DFT results

| Formula | Case | Functional | Remark | Result |
|---|---|---|---|---|
| hydroxylated monoclinic HfO2(-111), with 2.3 terminal OH and 2.3 bridging OH per nm² | surface O atom (bonded to W of the adsorbate; accepting an H bond from O; 1.0 Å above the adsorbate-free surface's top heavy atom) beside the adsorbed product of the step O-H* + WF6 → O-WF5* + HF, coverage 0.76 per nm² | r2SCAN ΔSCF on r2SCAN+rVV10 geometries | its lab check passed, but had no case like this; the product may have lower forms | O 1s XPS binding energy referred to the vacuum level of the surface before adsorption and calibrated to a single measured peak 536.37 eV; O 1s CLS relative to the substrate component 1.16 eV; O 1s core-level shift excluding final-state screening, relative to the same line of the substrate 1.05 eV; O 1s XPS shift due to final-state effects, measured from the substrate's own peak 0.11 eV |
| amorphous SiO2 with 4.1 OH per nm² | surface O atom (bonded to Si, and to Ga of the adsorbate; 0.4 Å below the adsorbate-free surface's top heavy atom) beside the adsorbed product of the step O-H* + (O)2GaEt* → (O)3Ga* + C2H6 (earlier: GaEt3 binds at O-H and loses Et as C2H6, then the grafted group loses Et as C2H6 to another O-H), coverage 0.69 per nm² | r2SCAN ΔSCF on r2SCAN+rVV10 geometries | its lab check passed, but had no case like this; one small patch, and a learned potential made the glass; the surface is metastable, as it has a lower form; the product may have lower forms | O 1s XPS binding energy referred to the vacuum level of the surface before adsorption and calibrated to a single measured peak 537.26 eV; O 1s CLS relative to the substrate component -0.95 eV; O 1s core-level shift excluding final-state screening, relative to the same line of the substrate -0.76 eV; O 1s XPS shift due to final-state effects, measured from the substrate's own peak -0.19 eV |
| amorphous Al2O3 with 7.2 OH groups/nm² | surface O atom (bonded to H and 2 Al; donating an H bond to O; 2.5 Å below the adsorbate-free surface's top heavy atom) beside intact adsorbed WOCl4, coverage 0.90 per nm² | HSE06 ΔSCF on r2SCAN+rVV10 geometries | its lab check passed, but had no case like this; one small patch, and a learned potential made the glass; the surface is metastable, as it has a lower form; a bond of the surface opens | O 1s XPS binding energy referred to the vacuum level of the surface before adsorption and calibrated to a single measured peak 537.76 eV; O 1s CLS relative to the substrate component 1.77 eV |
| clean a-InGaZnO4 slab | O atom (in C2H3O2; bonded to C, and to In of the surface) of reacted acetic acid (split into C2H3O2 (on In and Zn) and H (on O)), coverage 0.86 per nm² | r2SCAN ΔSCF on r2SCAN+rVV10 geometries | its lab check passed, but had no case like this; one small patch, and a learned potential made the glass; other products may be lower | O 1s XPS binding energy referred to the vacuum level of the surface before adsorption and calibrated to a single measured peak 537.99 eV; O 1s CLS relative to the substrate component 1.95 eV; O 1s core-level shift excluding final-state screening, relative to the same line of the substrate 0.78 eV; O 1s XPS shift due to final-state effects, measured from the substrate's own peak 1.17 eV |